{"formula": "hexagonal La3IrPt2Sn3", "sg": "P-62m", "xc": "r2SCAN", "electronic DOS at the Fermi energy [per eV per atom]": 0.30}
{"formula": "monoclinic CaGeSiO5", "sg": "C2/c", "xc": "r2SCAN", "mean Bader atomic volume of calcium [Å^3]": 11.4, "mean Bader atomic volume of germanium [Å^3]": 6.0, "mean Bader atomic volume of silicon [Å^3]": 2.8, "mean Bader atomic volume of oxygen [Å^3]": 13.3}
{"formula": "tetragonal NaCeCu2F8", "sg": "I422", "xc": "r²SCAN+U", "largest sphere-integrated spin magnetic moment [Bohr magnetons]": 0.82}
{"formula": "BaAg2SnF8", "sg": "P2/m", "xc": "r2SCAN", "electron density-of-states effective mass [m_e]": 0.55, "Nc at 300 K [cm⁻³]": 1e+19, "energy of the next conduction band above the lowest one [eV]": 2.71, "hole effective mass mh* [m_e]": 7.2, "DOS effective mass m*_DOS (holes) [m_e]": 11, "valence-band effective DOS at 300 K [cm⁻³]": 9.1e+20}
{"formula": "Gd2Pd2O7 pyrochlore", "xc": "r2SCAN", "Bader partial charge averaged over Gd sites [e]": 2.19, "Bader partial charge averaged over Pd sites [e]": 1.52, "Bader partial charge averaged over O sites [e]": -1.06}
{"formula": "Hg2MoF5", "sg": "C2/m", "xc": "r²SCAN+U", "heat of formation [eV per atom]": -1.98}
{"formula": "L10 CoPt", "sg": "P4/mmm", "xc": "r2SCAN", "Bader partial charge averaged over Co sites [e]": 0.58, "Bader partial charge averaged over Pt sites [e]": -0.58}
{"formula": "monoclinic Sr3Ag2Au4", "sg": "C2/m", "xc": "r2SCAN", "Drude plasma frequency [eV]": 4.39, "root mean square (RMS) electron velocity on the Fermi surface [×10⁵ m/s]": 7.84, "product of electrical resistivity ρ and carrier mean free path λ [×10⁻¹⁶ Ω m²]": 20.7, "lowest Drude plasma frequency [eV]": 3.32, "maximum plasma frequency [eV]": 4.94, "ρλ along the most favorable axis [×10⁻¹⁶ Ω m²]": 16.6}
{"formula": "orthorhombic YScRh2Ga4", "sg": "Amm2", "xc": "r2SCAN", "450 nm reflectance [%]": 47, "550 nm reflectance [%]": 48, "633 nm reflectance [%]": 56, "650 nm reflectance [%]": 56}
{"formula": "monoclinic Rb2SrP2O6", "sg": "C2/m", "xc": "r2SCAN", "rubidium electric field gradient (Vzz) [×10²¹ V/m²]": 3.55, "EFG asymmetry parameter η at the Rb site": 0.12, "Rb quadrupolar coupling magnitude [MHz]": 11.5, "frequency of the uppermost Rb NQR line [MHz]": 5.74, "strontium electric field gradient (Vzz) [×10²¹ V/m²]": 1.58, "EFG asymmetry parameter η at the Sr site": 0.72}
{"formula": "hexagonal W3MoTe4Se4", "sg": "P-6m2", "xc": "r²SCAN+rVV10 shifted to the HSE06 gap", "n(E ⊥ c) at 589 nm": 4.66, "nc(589 nm)": 3.69}
{"formula": "rhombohedral Li3Y3PuSe8", "sg": "R-3m", "xc": "r²SCAN+rVV10", "nearest-neighbour Pu–Se distance [Å]": 2.82, "nearest-neighbour Li–Se distance [Å]": 2.83, "nearest-neighbour Y–Se distance [Å]": 2.85}
{"formula": "trigonal Y2PCl2", "sg": "P-3m1", "xc": "r²SCAN+rVV10", "yttrium electric field gradient (Vzz) [×10²¹ V/m²]": 1.00, "EFG asymmetry parameter η at the Y site": 0.00, "phosphorus electric field gradient (Vzz) [×10²¹ V/m²]": 0.44, "EFG asymmetry parameter η at the P site": 0.00, "chlorine electric field gradient (Vzz) [×10²¹ V/m²]": -1.27, "EFG asymmetry parameter η at the Cl site": 0.00}
{"formula": "tetragonal CaAg8Al4", "sg": "I4/mmm", "xc": "r2SCAN", "Al quadrupolar coupling magnitude [MHz]": 2.61, "frequency of the uppermost Al NQR line [MHz]": 0.780}
{"formula": "monoclinic Na2SrCeTe4", "sg": "P2/m", "xc": "r²SCAN shifted to the HSE06 gap + spin-orbit coupling", "theoretical absorption onset relative to the band gap [eV]": 0.44, "energy at which direct absorption first reaches 10 per micrometre [eV]": 1.79, "optical absorption coefficient for vertical transitions at a wavelength of 589 nm [per μm]": 23, "η_max of an ideal 0.5 μm thick solar cell (direct transitions only) [%]": 20.3}
{"formula": "BaSrFeO4", "sg": "Cmcm", "xc": "r²SCAN+U", "Bader partial charge averaged over Ba sites [e]": 1.54, "Bader partial charge averaged over Sr sites [e]": 1.61, "Bader partial charge averaged over Fe sites [e]": 1.93, "Bader partial charge averaged over O sites [e]": -1.27}